First-principles data

compound; symmetry; system; theory; remark; result
SrAuGa3; No. 107; on the lattice of SrNiGa3; HSE06; -; electronic density of states near the Fermi level (within about 0.2 eV) 0.293 states/eV per atom
SrCu; No. 63; -; PBEsol; -; "electronic density of states near the Fermi level (within about 0.2 eV) 0.551 states/eV per atom; mean magnitude of the group velocity on the Fermi surface 5.470 10⁵ m/s; polarization-averaged intraband plasma energy 4.312 eV; direction-averaged ρλ 16.05 10⁻¹⁶ Ω m²"
TiTaNi2Al4; Pmm2; -; r²SCAN; -; electronic density of states near the Fermi level (within about 0.2 eV) 0.650 states/eV per atom
BaAl2PtSi; No. 107; -; r2SCAN+rVV10; -; electronic density of states near the Fermi level (within about 0.2 eV) 0.412 states/eV per atom
PdPtGe; No. 216; -; PBEsol+SOC; -; electronic density of states near the Fermi level (within about 0.2 eV) 0.512 states/eV per atom
LaZnAl; C2/m; on the lattice of LaNiAl; vdW-DF2; doubtful: a control may not isolate what it is meant to, or may not be quite as described; electronic density of states near the Fermi level (within about 0.2 eV) 0.416 states/eV per atom
Os3As2; No. 164; +1.5% shear strain between [0001] and [11-20]; r²SCAN; -; "electronic density of states near the Fermi level (within about 0.2 eV) 0.663 states/eV per atom; strain energy E_s 1.064 meV per atom; shear stress 1.439 GPa"
MgCu2Ga; No. 225; -; mBEEF; -; "electronic density of states near the Fermi level (within about 0.2 eV) 0.199 states/eV per atom; mean magnitude of the group velocity on the Fermi surface 12.88 10⁵ m/s"
AgAuSn2; No. 123; on the lattice of AgInSn2; WC; -; electronic density of states near the Fermi level (within about 0.2 eV) 0.467 states/eV per atom
Ti2Ni2Cu2InAl; No. 115; on the lattice of Ti2Pt2Cu2InAl; rVV10; -; electronic density of states near the Fermi level (within about 0.2 eV) 0.620 states/eV per atom
TaPt2; No. 63; +1.5% shear strain between [001] and [100]; PBEsol; -; "electronic density of states near the Fermi level (within about 0.2 eV) 0.441 states/eV per atom; strain energy E_s 1.174 meV per atom; shear stress 1.614 GPa"
MgNiTh2N4; No. 25; +4.5% shear strain between [001] and [100]; r²SCAN; -; "electronic density of states near the Fermi level (within about 0.2 eV) 0.184 states/eV per atom; strain energy E_s 2.060 meV per atom; shear stress 0.964 GPa"